Computed values

According to HSE06, Au3Cu (Pmm2) has a DOS near E_F (about ±0.2 eV) of 0.238 states/eV per atom and an average electron speed at the Fermi level of 12.04 10⁵ m/s.
At the PBEsol level, TaAlBa2O6 (P4/mmm) shows a VRH shear modulus G of 114.3 GPa, a Young's modulus (Voigt–Reuss–Hill average) of 280.8 GPa, a Poisson's ratio (Hill) of 0.228, an aggregate compressional wave velocity V_P of 6.547 km s⁻¹ and a polycrystalline transverse sound velocity of 3.887 km s⁻¹.